First-principles data

crystal, space group, case, method, remark, Seebeck coefficient α for a doping density of 1e+18/cm³ at 900 K [μV K⁻¹], Seebeck coefficient α for a doping density of 1e+19/cm³ at 900 K [μV K⁻¹], Seebeck coefficient α for a doping density of 1e+20/cm³ at 900 K [μV K⁻¹], Seebeck coefficient α for a doping density of 1e+21/cm³ at 900 K [μV K⁻¹]
CaSnP2O8, No. 12, holes, r²SCAN + SOC, -, 780, 581, 383, 184
Ba2Ca3Bi4, P21/c, holes, r²SCAN + SOC, "The undoped crystal's own electrons and holes change the coefficient by 10 μV/K or more up to 10¹⁸ per cm³ at 300 K, up to 10¹⁹ at 600 K and up to 10²⁰ at 900 K, and the second set's often at heavier doping and lower temperature too. Those values hang on the gap, and on giving electrons and holes the same relaxation time. r2SCAN usually makes a gap too narrow. HSE06 gives these bands a gap of 0.31 eV", 113, 121, 154, 46
Cu2MgSe2, R-3m, holes, r²SCAN + SOC, "The undoped crystal's own electrons and holes change the coefficient by 10 μV/K or more up to 10¹⁸ per cm³ at 600 K and up to 10¹⁹ at 900 K, and the second set's often at heavier doping and lower temperature too. Those values, of which some even have their sign reversed, hang on the gap, and on giving electrons and holes the same relaxation time. r2SCAN usually makes a gap too narrow. HSE06 gives these bands a gap of 1.27 eV", -61, 552, 398, 209
MnP-type rhodium monosilicide, -, electrons, r²SCAN + SOC, "The undoped crystal's own electrons and holes change the coefficient by 10 μV/K or more up to 10²¹ per cm³ at 300 K, up to 10²¹ at 600 K and up to 10²¹ at 900 K, and the second set's often at heavier doping and lower temperature too. Those values hang on the overlap, and on giving electrons and holes the same relaxation time. HSE06 gives these bands no gap", -20, -20, -21, -26